Calculated properties

[CCSD(T)//ωB97X-D3(BJ)] O atom loss from gaseous SO2Cl to form SOCl (remark: not checked against measurements): bond dissociation energy (BDE) at 0 K = 3.59 eV
[r2SCAN-D4//ωB97X-D3(BJ)] gas-phase dissociation AlMePh → AlPh + CH3 (remark: not checked against measurements): bond dissociation energy (BDE) at 0 K = 2.02 eV
[PBE0-D3(BJ)//ωB97X-D3(BJ)] gas-phase dissociation HfCpBr2 → HfCpBr + Br (remark: not checked against measurements; a ground state's spin is unsure): bond dissociation energy (BDE) at 0 K = 4.61 eV
[ωB97M-V//ωB97X-D3(BJ)] Cl atom loss from gaseous TiClI to form TiI (remark: not checked against measurements): bond dissociation energy (BDE) at 0 K = 5.00 eV
[B2GP-PLYP-D3(BJ)//ωB97X-D3(BJ)] Cl atom loss from gaseous WSCl2 to form WSCl (remark: not checked against measurements; a ground state's spin is unsure): bond dissociation energy (BDE) at 0 K = 4.64 eV
[r2SCAN-D4//ωB97X-D3(BJ)] the gas-phase dissociation YCl2(NCO) → YCl2 + NCO (remark: not checked against measurements): bond dissociation energy (BDE) at 0 K = 5.22 eV
[CCSD(T)//ωB97X-D3(BJ)] I atom loss from gaseous TiOI2 to form TiOI (remark: not checked against measurements; some of this molecule's thresholds have a large triples correction): bond dissociation energy (BDE) at 0 K = 3.17 eV
[CCSD(T)//ωB97X-D3(BJ)] the gas-phase dissociation SiH2(PMe3) → SiH(PMe3) + H (remark: not checked against measurements): bond dissociation energy (BDE) at 0 K = 3.22 eV
[r2SCAN-D4//ωB97X-D3(BJ)] gas-phase dissociation WCl5(NHMe2) → WCl5 + HNMe2 (remark: not checked against measurements): bond dissociation energy (BDE) at 0 K = 1.29 eV
[CCSD(T)//ωB97X-D3(BJ)] the gas-phase dissociation MoCpF → MoF + Cp (remark: not checked against measurements; some of this molecule's thresholds have a large triples correction): bond dissociation energy (BDE) at 0 K = 4.17 eV
[B2GP-PLYP-D3(BJ)//ωB97X-D3(BJ)] gas-phase dissociation BHEt2 → BHEt + C2H5 (remark: not checked against measurements): bond dissociation energy (BDE) at 0 K = 4.19 eV
[PBE0-D3(BJ)//ωB97X-D3(BJ)] H atom loss from gaseous SiHFBr to form SiFBr (remark: not checked against measurements): bond dissociation energy (BDE) at 0 K = 1.96 eV
[B2GP-PLYP-D3(BJ)//ωB97X-D3(BJ)] the gas-phase dissociation Ga(SiMe3)Cl2 → Ga(SiMe3)Cl + Cl (remark: not checked against measurements): bond dissociation energy (BDE) at 0 K = 4.31 eV
[B2GP-PLYP-D3(BJ)//ωB97X-D3(BJ)] gas-phase dissociation Co(CO)(NO)(NCMe) → Co(NO)(NCMe) + CO, NCMe: acetonitrile (remark: not checked against measurements): bond dissociation energy (BDE) at 0 K = 1.76 eV
[B2GP-PLYP-D3(BJ)//ωB97X-D3(BJ)] TiCl3 + OH dissociation channel of the isolated TiCl3(OH) molecule (remark: not checked against measurements): bond dissociation energy (BDE) at 0 K = 4.51 eV
[B2GP-PLYP-D3(BJ)//ωB97X-D3(BJ)] gas-phase dissociation VCl3(OEt) → VCl2(OEt) + Cl (remark: not checked against measurements): bond dissociation energy (BDE) at 0 K = 3.40 eV